| Formula | Symmetry | Case | Theory | Remark | Result |
|---|---|---|---|---|---|
| amorphous In-Ga-Zn oxide (In:Ga:Zn = 2:1:2) | - | In atom (bonded to 5 O at 2.07 to 2.23 Å) (the lower in coupling of 2 such), defect-free, quenched sample 5 | LAK on r2SCAN geometries | such values missed their lab check, which had only other elements; a learned potential made the glass | ¹¹⁵In quadrupole coupling C_Q (eQV_zz/h) -204 MHz |
| amorphous phase of In-Ga-Zn-O with 2:1:1 cation stoichiometry | - | O atom (neighbours Zn at 1.98 Å (which has 4 O), In at 2.11 Å (6 O), In at 2.18 Å (6 O), In at 2.19 Å (5 O); 2.28 Å from the defect) at an O vacancy (charge +2; the missing O was bonded to 3 In and 1 Zn; nearest metals In at 2.2 Å, In at 2.4 Å, In at 2.4 Å, Zn at 2.9 Å and Ga at 3.5 Å) | r2SCAN ΔSCF | not checked against measurements; a learned potential made the glass; includes a lasting rearrangement of the glass; without the cell's charged background, about 0.2 eV higher per unit of positive charge | O 1s core-level binding energy shift relative to the O average in the defect-free film 0.16 eV |
| aqueous [Zn(C5H7NO4)(H2O)3] complex | - | trigonal bipyramidal, singlet, ligand bound by 1 amine N and 1 carboxyl O; ligand, in any protonation state: L-glutamate | B3LYP-D4/C-PCM with no outer waters | - | largest harmonic vibrational wave number ν̃ 3824 cm-1 |
| intermediate in the gas-phase exchange of ligands between SnH2Cl2 and AlH3 to give SnH3Cl and AlH2Cl | - | singlet, with both the old and the new bonds | ωB97X-D3(BJ) | - | Al–Cl distance (bond formed in the reaction) 2.35 Å; Al-Cl MBO (bond formed on reaction) 0.55 |
| reaction Ru(acac)2(CO)2* → Ru(CH3C(O)CHC(CH2)O)(acac)(CO)2* + H* on Ru(10-15) precovered with 1.2 acac per nm² | - | 1.69 nm² cell, acac: acetylacetonate | optB88-vdW//rev-vdW-DF2 | the same calculation in rev-vdW-DF2 missed its lab check on clean surfaces' barriers; it binds differently on the clean surface | coverage-induced shift of the transition-state energy from its clean-surface value, both relative to the gas phase 0.27 eV |
| copper diffusion along the Σ=5 (001) twist boundary of face-centred cubic Ir | - | - | RPBE | the same calculation in r2SCAN missed its lab check | ΔE_sub of Cu relative to the most stable Cu state there 0.00 eV; E(Cu_Ir + V_Ir pair) − E(most stable Cu state there) 1.14 eV; energy of the Cu interstitial/interstitialcy relative to the lowest-energy Cu configuration there 1.69 eV |
| a-GaZnO (Ga:Zn = 1:5) | - | Ga atom (bonded to 4 O; 3.21 Å from the defect) at an O vacancy holding one H (charge -1; as H on metal; the missing O was bonded to 4 Zn; nearest metals Zn at 1.6 Å, Zn at 1.8 Å, Zn at 2.1 Å, Zn at 2.3 Å and Zn at 3.1 Å) | r²SCAN | such values missed their lab check; a learned potential made the glass; it may ionize in a larger cell; metals trap two of the electrons, and in HSE06 such forms are almost never as stable as charge +1; the sign means little, as η is near 1 | ⁷¹Ga quadrupolar coupling constant C_Q 11.1 MHz; quadrupolar asymmetry parameter η_Q 0.96 |
| BN | F-43m | C on B's site next to Mg on B's site, charge +1, spin 1/2, about Cs symmetry, nucleus: N with 3 B at 1.50 to 1.51 Å and 1 Mg at 1.83 Å, 3.02 Å from the atom with the most spin, mean of 2 alike | HSE | - | ¹⁴N principal hyperfine coupling constant (smallest in magnitude) -0.90 MHz; intermediate-magnitude principal value of the ¹⁴N hyperfine tensor -0.93 MHz; A(¹⁴N) principal value (largest in magnitude) 6.22 MHz; core contribution to A_iso(¹⁴N) -2.26 MHz |
| (2×1)-reconstructed Si(100) surface with one Si–OH and one Si–H per dimer, all Si–OH on the same side of the row | - | surface Si atom (bonded to 3 Si, and to Si of the adsorbate; 1.5 Å below the adsorbate-free surface's top heavy atom) beside reacted SiCl2 (turned into Cl2HOSi (with OH from the slab, on Si)), coverage 0.85 per nm² | HSE06 ΔSCF on r2SCAN+rVV10 geometries | its lab check passed, but had no case like this; the surface is metastable, as it has a lower form; other products may be lower | binding energy E_b of the silicon 2p3/2 level with respect to the vacuum level of the surface without adsorbates (calibrated to one measured line) 103.87 eV; Si 2p3/2 BE shift from the substrate signal 0.18 eV |
| wurtzite GaN co-doped with Be (16.7% of cation sites) and Hf (16.7% of cation sites) | - | stress-free, one quasi-random Ga32Be8Hf8N48 cell | r2SCAN+rVV10 | not checked against measurements | longitudinal sound velocity v_33^D 6.81 km s⁻¹ |
| CdTe:N (F-43m, N_N = 4.5×10²⁰ cm⁻³, 3.12% of Te sites) | - | periodic array of neutral dopants, at the undoped r2SCAN+rVV10 lattice, no spin-orbit coupling | LAK on r2SCAN geometries | not checked against measurements | hole Fermi energy (E_v − E_F) with the acceptors replaced by host atoms and their holes compensated by jellium 0.125 eV |
| hafnium mononitride | Fm-3m, no. 225 | freestanding 0.61-nm-diameter nanowire oriented along the [111] direction, 20 atoms per repeat, as Hf10N10, 300 K, current along the wire | PBEsol on rescaled r2SCAN geometries | not checked against measurements; partly reconstructed from the ideal cut; gapped, so only thermal carriers conduct and the value is very unsure; another spin state competes | ballistic conductance 0.0201 G₀; ballistic conductance normalised to cross-sectional area 0.0054 ×10¹⁵ S/m²; ballistic G/A as a fraction of the bulk value 0.0044; CRTA conductivity divided by the bulk value at identical τ 0.0003 |